DFT results

GGA-PBEsol gives the (10-10) Zr2V3Ir surface in P63/mmc, #194 (t_film = 4.4 Å) a work function of 3.59 eV.

GGA-PBEsol gives the (11-20) AlTiSiN surface in P63mc, #186 (t_film = 7.1 Å) (remark: doubtful: a label or description may not fit the structure that was computed) a work function of 3.61 eV.

r²SCAN predicts that the (11-20) SrIrNiZn surface in R3m, #160 (t_film = 4.2 Å) has a work function of 3.93 eV.

r²SCAN predicts that a thin film exposing the (0001) face of V4Mo (around 9 Å thick, {111} surface in the parent cubic setting) has a work function of 3.70 eV.

HSE predicts that the (010) Pt3In2Sb surface in Cmcm, #63 (t_film = 7.1 Å) (remark: doubtful) has a work function of 4.29 eV.

HSE predicts that the (10-10) surface of Y3AuAl3Ge2 in P-62m (18.1 Å film) has a work function of 2.85 eV.

r2SCAN+rVV10 gives the (10-10) surface of YCu3Ga2 in P63/mmc (10.6 Å film) a work function of 4.44 eV.

HSE gives the (110) TaFe surface in Pm-3m, #221 (t_film = 10.7 Å) (remark: doubtful) a work function of 4.43 eV.

r²SCAN gives the (100) surface of Mg3Ag2Ga9 in C2/m (12.0 Å film) a work function of 4.01 eV.

HSE predicts that the (11-20) surface of AuSb in R-3m (4.1 Å film) has a work function of 4.63 eV.

GGA-PBEsol predicts that the (001) TiTa6W5 surface in Immm, #71 (t_film = 6.8 Å) has a work function of 4.91 eV.

HSE predicts that a P substitutional on Se in a sheet of PtTa2S4Se2 (site fraction 1/10) (remark: doubtful) has a work function of 5.41 eV.

GGA-PBEsol gives the (11-20) Ta4AuSiC2 surface in P-6m2, #187 (t_film = 6.3 Å) a work function of 4.00 eV.

GGA-PBEsol gives a thin film exposing the (10-11) face of CoPt4 (slab thickness ca. 7 Å, Miller indices {733} in the underlying cubic lattice, Ir substitution at the outermost Pt positions) a work function of 5.60 eV.

TASK predicts that a thin film exposing the (110) face of MgAuSb (approximately 11 Å thick, indexed in the ordered unit cell, with Sn on the outermost Mg sites) (remark: doubtful) has a work function of 4.10 eV.

GGA-PBEsol predicts that the (101) SmCo2Ge2 surface in I4/mmm, #139 (t_film = 11.0 Å) has a work function of 4.56 eV.

r²SCAN predicts that the (110) MnFe2CoNi2 surface in P4mm, #99 (t_film = 6.9 Å) has a work function of 4.51 eV.

HSE predicts that the (101) surface of Ti5GeSb2 in I4/mcm (4.6 Å film) has a work function of 4.30 eV.

sX-LDA predicts that a neutral In vacancy (site 3 of 3) in a sheet of ordered In0.875Ga0.125Se (32 atoms per supercell) (remark: doubtful) has a work function of 6.18 eV.

HSE gives the (110) TaCuZn2 surface in P4mm, #99 (t_film = 5.9 Å) a work function of 4.27 eV.

r²SCAN gives a thin film exposing the (11-20) face of Mg3Pd (thickness ≈ 12 Å, Li substituted for the outermost Mg) a work function of 3.19 eV.

LDA gives Pb substituting for Bi in a sheet of Bi2Sb2S3Te3 (1 in 4) (remark: doubtful) a work function of 5.56 eV.

r²SCAN gives the (110) WTiO4 surface in I41md, #109 (t_film = 7.1 Å) (remark: doubtful) a work function of 4.62 eV.

r²SCAN predicts that the (11-20) WC-type ZrSe surface (t_film = 5.3 Å) has a work function of 3.66 eV.

LDA gives the (110) surface of Ca3Mg2Ag in P4/mmm (5.2 Å film) (remark: doubtful) a work function of 2.05 eV.

GGA-PBEsol predicts that the (10-11) YSi2 surface in P6/mmm, #191 (t_film = 7.8 Å) has a work function of 4.14 eV. When YSi2 (phase not stated) is measured, the work function is 3.48 eV (thermionic emission).

rVV10 predicts that a freestanding sheet of ordered Zr0.75Ti0.25Te2 in R-3m, #166 (thickness of 3 layers) has a work function of 5.05 eV.

HSE predicts that the (110) surface of ScFeAl2 in P4/mmm (6.2 Å film) has a work function of 3.66 eV.

r2SCAN+D3(BJ) predicts that the (110) Zn3Al surface in P4/mmm, #123 (t_film = 5.9 Å) (remark: doubtful) has a work function of 4.46 eV.

HSE gives a thin film exposing the (110) face of Sr4RhAg2 (approximately 13 Å thick, indexed in the ordered unit cell, with Ca on the outermost Sr sites) a work function of 2.79 eV.

GAM gives the (100) TiIrAu surface in C2/m, #12 (t_film = 17.4 Å) a work function of 4.63 eV.

HSE predicts that Bi substituting for Sn (next to 4 S and 2 Te) in a sheet of Sn2S3Te (1 in 12) (remark: doubtful) has a work function of 6.18 eV.